Computed values

| compound | symmetry | system | method | mean radial shift ⟨Δr⟩ of the defect's first neighbours (negative if inward) [Å] | largest atomic shift in the host crystal [Å] |
|---|---|---|---|---|---|
| KGeO6I | P312 | neutral O vacancy, 27-atom cell | HSE | 0.104 | 0.432 |
| Ga4AlAs2Sb3 | No. 8 | neutral V_Sb center (next to 4 Ga), supercell of 30 atoms | r²SCAN | -0.213 | 0.779 |